DFT results

Ga2 Ir1 (space group No. 189), neutral Ga-site vacancy (12-fold site), 27-atom cell, Ga-rich by LDA (remark: doubtful: it includes the strain energy of another functional's geometry) -> ΔE_f 1.6 eV
CaLaCuTe3 (space group P21/m), (010) surface, 6.4 Å film by r2SCAN -> ionisation energy 4.1 eV
Sb2Se2Te (space group R3m), Cl substituting for Te, 1 in 7 by r2SCAN+rVV10 -> calculated largest gap near E_F 0.570 eV, calculated highest occupied to lowest unoccupied eigenvalue gap 0.000 eV
L12 YPd3, neutral Y-site vacancy, 32-atom cell by r2SCAN -> mean outward displacement of first-shell atoms from the defect site -0.066 Å, greatest distance moved by any host atom 0.066 Å
Ta4Rh3 (space group P6/mmm), neutral Ta-on-Rh antisite, 28-atom cell, Ta-rich by HSE06 (remark: doubtful: it includes the strain energy of another functional's geometry) -> ΔE_f 0.1 eV
Ga2 Ni8 Sb1, (001) film, about 11 Å thick (on the ordered crystal's own axes), with Co for the outermost Ni by r2SCAN -> calculated energy band gap 0.0 eV
In5 Sn2 (space group No. 12) by HSE06 -> calculated energy band gap 0.0 eV
(11-20)-oriented C1 Hf2 Mg1 surface (space group No. 160), 8.1 Å film by BEEF-vdW (remark: doubtful: it includes the strain energy of another functional's geometry) -> specific surface energy 2.0 J/m^2
(100)-oriented C1 Te1 Y3 surface (space group No. 63), 7.6 Å film by PBEsol -> specific surface energy 1.3 J/m^2
Mg3Sc4Rh (space group P4/mmm) by PBEsol -> frequency of the lowest Γ-point optical mode (negative values denote imaginary frequencies) 63.12 cm^-1
Ca6 F1 N1 Si2 (space group No. 225) by r2SCAN+SOC -> enthalpy of formation -1.2 eV atom⁻¹
I2 P1 Sb1 Sr4 (space group No. 10), Sn replacing Sb, 1 in 4 by PBEsol -> net spin magnetic moment per cell 1 Bohr magnetons, maximum spin magnetic moment on a single atom 0.341 Bohr magnetons
K1 Te2 Tl1 (space group No. 140) by LDA -> atomic volume 32 Å^3/atom
Ge6 Nb2 W1 (space group No. 21) by HSE06 -> atomic volume 16 Å^3/atom
C1 Se1 Y2 (space group No. 194), N replacing C, 1 in 8 by r2SCAN -> lattice parameter along the a axis 3.752 Å, c lattice constant 13.22 Å, mean dopant–neighbour distance over the 6 closest atoms 2.544 Å, relative change in volume per atom -0.968 %
Al1 H1 P1 Rb1 (space group No. 186), Sn replacing P, 1 in 18 by BEEF-vdW (remark: doubtful: it includes the strain energy of another functional's geometry) -> ΔE_sub 2.6 eV